Calculated properties

gas-phase reaction SiH3(OEt) → SiH3(OH) + C2H4 by PBE0-D3(BJ) (remark: not checked against measurements) => 298 K reaction enthalpy 70.3 kJ mol⁻¹, ΔrS(298 K, 1 bar) 152 J/(mol K)
the reaction 14/3 RhAl(s) + [RhCl(PF3)2]2(g) → 4 AlF3(s) + 28/9 Rh2P(s) + 4/9 RhP2(s) + 1/3 [AlCl3]2(g) by r²SCAN+rVV10//rev-vdW-DF2 (remark: this method missed its lab check, putting depositions too far uphill) => electronic energy change of the reaction, ΔE -21.08 eV, free energy change of the reaction at 200 °C, 1 bar of each gas -19.67 eV, free energy change of the reaction at 300 °C, 1 bar of each gas -19.37 eV, free energy change of the reaction at 400 °C, 1 bar of each gas -19.08 eV
the reaction Al(CH3CH(CH2)CH3)F2* → AlF2* + CH3CH(CH2)CH3* on Al-terminated γ-TiAl(110) by harmonic transition-state theory on r²SCAN+rVV10//rev-vdW-DF2 (remark: the same calculation in rev-vdW-DF2 missed its lab check on barriers; the slab's lower magnetic state isn't used) => log₁₀ of the forward rate constant kf (s⁻¹) at 200 °C 6.4, log₁₀ of the forward rate constant kf (s⁻¹) at 300 °C 7.5, log₁₀ of the forward rate constant kf (s⁻¹) at 400 °C 8.3, lg(k_rev/s⁻¹) at 300 °C, site-normalised, unit coverages 12.6, log10 of the fraction of gas-phase collisions with the surface that lead to reaction at 300 °C 0.0
silicon-doped wurtzite AlN (6.25% of the cation sites) with 2.08% compensating cation vacancies, stress-free, one quasi-random Al44Si3N48 cell, single domain by PBEsol (remark: the same calculation in r2SCAN+rVV10 missed its lab check) => piezoelectric modulus d33 6.2 pm/V, piezoelectric modulus d31 -2.5 pm/V, piezoelectric modulus d15 -3.3 pm/V, thin-film piezoelectric coefficient d33,f along c, substrate-clamped 4.66 pm/V
aqueous cleavage of the Ge-Ge bond of Ge(GeH3)(OH)2-GeH3 (a cluster model of germanium) by HF with HCl, 3 further explicit waters, etchant at 1 mol/L, its parts already together, associative path by r²SCAN-D4/SMD//B3LYP-D4 (remark: this method missed its lab check) => free energy of the product complex with respect to the isolated reactants at 25 °C -8.8 kJ mol⁻¹
the reaction CH2OH* → HCHO* + H* on Hf/N-terminated HfN(100) by r²SCAN+rVV10//rev-vdW-DF2 (remark: the same calculation in rev-vdW-DF2 missed its lab check; the program warned about an electronic state) => activation energy (Ea) relative to the adsorbed reactant state 0.59 eV
H interstitial at SiO2/4H-SiC interfaces on the two polar faces, 2.4 Å into the 4H-SiC from interface 2, the C face, (000-1), of 4H-SiC against SiO2, bonded to 1 C + 1 Si at charge +1, bonded to 1 C at charge -1, Fermi level at the VBM of 4H-SiC, against H2 molecules by HSE06 (remark: one site in one model; not checked against measurements) => ΔEf, charge state +1 0.16 eV, ΔEf, charge state 0 0.52 eV, ΔEf, charge state -1 2.60 eV
Li2AuGa [F-43m] by RPBE (remark: not checked against measurements) => product of bulk resistivity and electron mean free path, ρ₀λ, for constant mean free path 9.48 ×10⁻¹⁶ Ω m²
rutile GeO2, interstitial P diffusion, path: the lowest for long-range travel, charge +3 by PBEsol (remark: not checked against measurements) => barrier height for migration 2.49 eV, migration volume (positive if pressure raises the barrier) -0.3 Å3, dE_m/dε for in-plane biaxial strain, (001) plane (ε > 0 in tension) 35 meV/%, minimum strain derivative of the migration barrier over orientations, uniaxial stress along [100] (tensile strain positive) -38 meV/%, (∂Em/∂ε)_max over orientations, uniaxial stress along [100], tension positive 56 meV/%
Pt5GaP [P4/mmm], r2SCAN structure by r²SCAN + spin-orbit coupling (remark: the lattice has imaginary phonons at 295 K in one or more functionals) => specific Sharvin conductance, (001) plane 0.206 ×10¹⁵ S/m², specific Sharvin conductance, (100) plane 0.166 ×10¹⁵ S/m², specific Sharvin conductance, (110) plane 0.170 ×10¹⁵ S/m², specific Sharvin conductance, (101) plane 0.181 ×10¹⁵ S/m², specific Sharvin conductance, (111) plane 0.175 ×10¹⁵ S/m²
clean (110) surface of tungsten, bis(cyclopentadienyl)dihydridomolybdenum adsorbed on a full inhibitor layer of aniline (bound by aniline → C6H6N* + ½ H2; 2.0 per nm²), 1.48 nm² cell, gas at 10 Pa by transition-state theory on r²SCAN+rVV10 (remark: not checked against measurements; with estimated vibrations) => log10 θ_mol,eq (fractional, non-reactive) at 250 °C -0.1
In2O3 with an amorphous structure, In atom (bonded to 6 O; 3.89 Å from the defect) at an O vacancy (charge 0; the missing O was bonded to 3 In; nearest metals In at 1.7 Å, In at 2.0 Å, In at 2.6 Å, In at 3.8 Å and In at 3.8 Å) by LAK on r²SCAN geometries (remark: such values missed their lab check, which had only other elements; a learned potential made the glass; it may ionize in a larger cell) => indium-115 quadrupolar coupling C_Q -151 MHz
Zn and Ti co-doped wurtzite GaN (8.33% and 8.33% of cation sites, respectively), stress-free, one quasi-random Ga40Zn4Ti4N48 cell by LDA (remark: not checked against measurements) => cell parameter a 3.169 Å, lattice parameter c 5.137 Å
α-Al2O3 [R-3c], interstitial Zn diffusion, path: the lowest for long-range travel, charge +2 by PBEsol (remark: a rival form or path lies close; not checked against measurements) => migration volume (positive if pressure raises the barrier) 9.1 Å3, dE_m/dε for in-plane biaxial strain, (001) plane (ε > 0 in tension) 16 meV/%, minimum strain derivative of the migration barrier over orientations, uniaxial stress along [100] (tensile strain positive) -16 meV/%, (∂Em/∂ε)_max over orientations, uniaxial stress along [100], tension positive 24 meV/%
Al–Bi pair (neutral atoms, isolated), lowest electronic state found by scalar-relativistic r²SCAN => energy spacing of the two most stable electronic configurations identified at an interatomic distance of 0.25 Å 0.02 eV, energy spacing of the two most stable electronic configurations identified at an interatomic distance of 0.3 Å 0.03 eV, energy spacing of the two most stable electronic configurations identified at an interatomic distance of 0.35 Å 0.37 eV, energy spacing of the two most stable electronic configurations identified at an interatomic distance of 0.4 Å 0.17 eV, energy spacing of the two most stable electronic configurations identified at an interatomic distance of 0.45 Å 0.32 eV, energy spacing of the two most stable electronic configurations identified at an interatomic distance of 0.5 Å 0.36 eV
C diffusion into the Al/Ni-terminated NiAl(110) surface, 1.4 C atoms/nm², from its most stable site up to 2.15 Å deep to that 2.15 to 4.3 Å deep by rev-vdW-DF2 + harmonic transition-state theory (remark: not checked against measurements; a whole plane shifted sideways, so it may depend on the slab's size) => decadic logarithm of the 200 °C rate coefficient in s⁻¹ 3.3, decadic logarithm of the 300 °C rate coefficient in s⁻¹ 5.0, decadic logarithm of the 400 °C rate coefficient in s⁻¹ 6.2